DFT results

With DFT-HSE06, we obtain for a Si atom (bonded to 4 O at 1.57 to 1.85 Å; 0.0 Å from the defect's centre; 3.4 Å into the amorphous SiO2 from the interface) at a Si dangling bond (backed by three O) (charge +1; 3.4 Å into the amorphous SiO2 from the interface) in a stack of SiO2 on Si(001) (remark: one small model of the interface) a silicon partial atomic charge (IAO scheme, ground state) of 1.84 e.